compound; symmetry; method; C33 [GPa]; C44 [GPa]; VRH Poisson's ratio; polycrystalline longitudinal sound velocity [km s⁻¹]; transverse elastic wave velocity in the polycrystal [km s⁻¹]; Θ_D (elastic) [K]
Hf3Fe2Ni; P4/mmm; DFT (PBEsol); 260.2; 60.46; 0.338; 4.528; 2.242; 303.2